Calculated properties

Y3Fe2Ru4 in #2 was studied in r2SCAN+rVV10, where its crystallographic density Dx equals 8.39 g/cm3, its formation energy ΔEcp relative to the most competing phases equals 0 meV per atom, its cohesive energy per atom equals 5.76 eV per atom and its density of states at the Fermi level equals 0.82 per eV per atom.
Within r2SCAN+rVV10, GaMo3Te3 in P63/m is found to have a V/N of 24.1 Å³/atom.
Sc3AlO6 in Ia-3 was studied in r2SCAN+rVV10, where its crystallographic density Dx equals 3.89 g/cm3, its formation energy ΔEcp relative to the most competing phases equals 62 meV per atom and its cohesive energy per atom equals 7.06 eV per atom.
Zr4NbC4 (310) in #87 was studied in DFT-r2SCAN, where its surface energy σ equals 1.87 J/m².
Within DFT-r2SCAN, the (411) surface of Nb5Si3 in I4/mcm is found to have a work function φ of 4.04 eV.
orthorhombic CrVO4 (112) was studied in r2SCAN+rVV10 (remark: about 0.9 eV less on a face of like energy), where its semi-local DFT electron affinity (EA) equals 5.04 eV and its ionisation energy I at the semilocal level equals 7.01 eV.
Within DFT-r2SCAN, a neutral titanium monovacancy (VTi) in Ti4Cr2Ge5 in #72 is found to have a M_tot(with vacancy) − M_tot(pristine) of 0.00 μB.
Within DFT (LDA), InZr6N4 in #63 (face: (1 3 0), rich: N) is found to have a γ_(130) (most stable termination, N-rich limit) of 1.69 J/m² and a work function Φ of the lowest-energy (130) surface termination at the N-rich limit of 3.54 eV.
ZrNb3N4 in #187 was studied in DFT-r2SCAN, where its bulk modulus B equals 302 GPa.
Within DFT-r2SCAN, Hf3BN2 (10-13) in #164 is found to have a surface energy σ of 1.97 J/m².
CdZnGe2As4 in #82 was studied in the study of doping limits (r2SCAN, against HSE06's band edges), where its n-type doping limit below the CBM equals -0.24 eV, its VBM-referenced Fermi energy at the hole-doping limit equals -0.11 eV and its larger of the n-type and p-type doping limits equals -0.11 eV.
Within DFT-r2SCAN, Ca2SbH in P4/nmm is found to have a crystallographic density Dx of 3.69 g/cm3, a formation energy ΔEcp relative to the most competing phases of 20 meV per atom and a cohesive energy per atom of 3.32 eV per atom.
Within DFT-r2SCAN, Li3TcN3 in #14 is found to have a magnetization M of 0.00 μB/atom.
Within DFT-r2SCAN, ThCoBC in #129 is found to have an E_form of -0.48 eV per atom.
ordered Zr0.9375Ti0.0625Si in #8 was studied in DFT-r2SCAN, where its shear modulus equals 98 GPa and its modulus of elasticity in tension equals 242 GPa.
Within DFT-r2SCAN, La2InSb (111) in #63 is found to have a work function φ of 3.34 eV.
Ag2SiTe3 in #36 was studied in r2SCAN+rVV10, where its V/N equals 29.9 Å³/atom.
Sc2SnTe in #63 was studied in r2SCAN+rVV10, where its E_form equals -1.03 eV per atom.
benitoite-type BaSnSi3O9 was studied in DFT (LDA), where its E_form equals -2.98 eV per atom.
TiAs in P63/mmc was studied in DFT-r2SCAN, where its bulk modulus B equals 127 GPa.
NbW2MoB4 in #38 was studied in DFT-r2SCAN, where its crystallographic density Dx equals 11.78 g/cm3, its formation energy ΔEcp relative to the most competing phases equals 6 meV per atom, its cohesive energy per atom equals 7.12 eV per atom and its density of states at the Fermi level equals 0.34 per eV per atom.
BaC2O2N4·3H2O in #62 was studied in r2SCAN+rVV10, where its crystallographic density Dx equals 2.58 g/cm3, its formation energy ΔEcp relative to the most competing phases equals 207 meV per atom and its cohesive energy per atom equals 4.55 eV per atom.
ZrTiMo in #107 was studied in DFT-r2SCAN (remark: the magnetic order is undecided), where its maximum local magnetic moment equals 0.34 μB, its magnetization equals 0.14 T, its Fermi-level spin polarization magnitude equals 14 % and its FM stabilisation energy against the most favourable competing order equals 4 meV per magnetic atom.
Within DFT-HSE06, SrMg2O3 in #71 is found to have an E_form of -2.72 eV per atom.